Calculated properties

LaPtSbO6 (P312), -1.6% biaxial strain in the (0001) plane
functional: DFT (PBEsol)
static ε$_r$: 13.6

La2YScO6 (P1)
functional: r2SCAN meta-GGA
static ε$_r$: 16.5

Na$_2$CaGeCl$_6$ (R3), at 1 GPa
functional: r2SCAN meta-GGA
static ε$_r$: 12.4

beta-BiAsO$_4$, -0.5% biaxial strain in the (110) plane
functional: DFT (PBEsol)
static ε$_r$: 28.7

PbB$_2$S$_4$ (I422)
functional: r2SCAN meta-GGA
static ε$_r$: 25.9

MgIn2SnO6 (R3), +1% uniaxial strain along [1-100], other dimensions held
functional: DFT (PBEsol)
static ε$_r$: 12.4

Ba$_2$ZrPbO$_6$ (Fm$\bar{3}$m), -1% uniaxial strain along [111]
functional: DFT (PBEsol)
static ε$_r$: 49.1

NbSbP2O10 (P4mm), under biaxial strain of -1.6% in the (001) plane
functional: r2SCAN meta-GGA
static ε$_r$: 10.6

MgGaScSe2Te2 (C2, monoclinic)
functional: DFT (PBEsol)
remark: doubtful
static ε$_r$: 11.0

KGeO$_6$I (P312), +2.4% uniaxial strain along [1-100], other dimensions held
functional: r2SCAN meta-GGA
static ε$_r$: 7.2

CdAlInSeTe$_3$ (P1)
functional: DFT (PBEsol)
remark: doubtful
static ε$_r$: 12.0

MgSe (Cm)
functional: DFT (PBEsol)
static ε$_r$: 7.3